crystal  case  theory  remark  thermochemical threshold at 0 K [eV]
process e⁻ + TiCl₃(NH₃) → TiCl₃⁻ + NH₃ (DEA, gas phase)  -  CCSD(T)//ωB97X-D3(BJ)  not checked against measurements; some of this molecule's thresholds have a large triples correction  -0.66
process e⁻ + Hf(SiH₃)₄ → Hf(SiH₃)₃ + SiH₃⁻ (dissociative attachment, gas phase)  -  PBE0-D3(BJ)//ωB97X-D3(BJ)  not checked against measurements  1.24
the gas-phase dissociative electron attachment e⁻ + OSiMe3 → Si(O)Me2⁻ + CH3  parent molecule: trimethylsiloxyl radical  CCSD(T)//ωB97X-D3(BJ)  not checked against measurements  0.64
gas-phase dissociative ionization e⁻ + SnCl2(NEt2) → SnCl2 + NEt2⁺ (rearranged) + 2 e⁻  -  r2SCAN-D4//ωB97X-D3(BJ)  not checked against measurements  6.34
gas-phase ion-pair formation e⁻ + CH2NHMe → CH2=NH⁺ + CH3⁻ + e⁻  parent molecule: methylaminomethyl radical  r2SCAN-D4//ωB97X-D3(BJ)  not checked against measurements  10.64
the gas-phase dissociative electron attachment e⁻ + WHF2 → WF2⁻ + H  -  B2GP-PLYP-D3(BJ)//ωB97X-D3(BJ)  not checked against measurements; a ground state's spin is unsure  1.47
the gas-phase dissociative ionization e⁻ + Hf(SiMe3)(OMe)3 → Hf(OMe)3 + SiMe3⁺ + 2 e⁻  -  r2SCAN-D4//ωB97X-D3(BJ)  not checked against measurements  8.87
F-atom loss on electron ionization of gaseous CHF=CF (products: CHFC⁺ + F + 2 e⁻)  parent molecule: 1,2-difluorovinyl radical  r2SCAN-D4//ωB97X-D3(BJ)  not checked against measurements  15.54
gas-phase dissociative electron attachment e⁻ + Ni(CO)2(CNMe) → Ni(CO)2 + CNMe⁻ (as loosely held pieces)  CNMe: methyl isocyanide  r2SCAN-D4//ωB97X-D3(BJ)  not checked against measurements  1.94
the gas-phase dissociative ionization e⁻ + InMe(nBu) → InMe + nBu⁺ (rearranged) + 2 e⁻  -  CCSD(T)//ωB97X-D3(BJ)  not checked against measurements  8.03
the gas-phase dissociative ionization e⁻ + NiF → Ni⁺ + F + 2 e⁻  -  PBE0-D3(BJ)//ωB97X-D3(BJ)  not checked against measurements  11.97
gas-phase dissociative ionization e⁻ + GeCl4(py) → GeCl4 + pyridine⁺ + 2 e⁻  py: pyridine  ωB97M-V//ωB97X-D3(BJ)  not checked against measurements  9.27
gas-phase dissociative ionization e⁻ + Ir(EtCp)(CO) → Ir(CO)⁺ + EtCp + 2 e⁻  -  B2GP-PLYP-D3(BJ)//ωB97X-D3(BJ)  not checked against measurements; a ground state's spin is unsure  12.08
gas-phase dissociative electron attachment e⁻ + W(CO)5(CNMe) → W(CO)4(CNMe)⁻ + CO  CNMe: methyl isocyanide  PBE0-D3(BJ)//ωB97X-D3(BJ)  not checked against measurements  0.27
gas-phase dissociative electron attachment e⁻ + TiCp(NMe2)3 → TiCp(NMe2)2 + NMe2⁻  -  B2GP-PLYP-D3(BJ)//ωB97X-D3(BJ)  not checked against measurements  2.62
InH₂(PH₃)⁻ formation by electron attachment to gas-phase InH₃(PH₃) with loss of a neutral hydrogen atom  -  ωB97M-V//ωB97X-D3(BJ)  not checked against measurements  1.91
the gas-phase dissociative ionization e⁻ + Ta(NtBu)Cl3 → Ta(NtBu)Cl2 + Cl⁺ + 2 e⁻  -  PBE0-D3(BJ)//ωB97X-D3(BJ)  not checked against measurements  17.88
the gas-phase dissociative electron attachment e⁻ + Ni(CO)(PH3) → Ni(PH3)⁻ + CO  -  PBE0-D3(BJ)//ωB97X-D3(BJ)  not checked against measurements; the double hybrid and the other functionals disagree  1.70
the gas-phase dissociative ionization e⁻ + TeO2F → TeOF + O⁺ + 2 e⁻  -  r2SCAN-D4//ωB97X-D3(BJ)  not checked against measurements  16.36
CClBr₂⁻ formation by electron attachment to gas-phase CHClBr₂ with loss of a neutral hydrogen atom  -  B2GP-PLYP-D3(BJ)//ωB97X-D3(BJ)  not checked against measurements  1.72
gas-phase dissociative ionization e⁻ + tmeda → (CH3)2NCH2CH2N(CH2)CH3⁺ + H + 2 e⁻  parent molecule: tetramethylethylenediamine  ωB97M-V//ωB97X-D3(BJ)  -  8.98
the gas-phase ion-pair formation e⁻ + AsO(OH)2 → As(OH)2⁺ + O⁻ + e⁻  -  B2GP-PLYP-D3(BJ)//ωB97X-D3(BJ)  not checked against measurements  9.57
gas-phase dissociative electron attachment e⁻ + AlMe(SiH3) → Al(SiH3) + CH3⁻  -  r2SCAN-D4//ωB97X-D3(BJ)  not checked against measurements  2.35
gas-phase dissociative electron attachment e⁻ + SeMe(SMe) → Se(SMe)⁻ + CH3  -  PBE0-D3(BJ)//ωB97X-D3(BJ)  not checked against measurements  0.52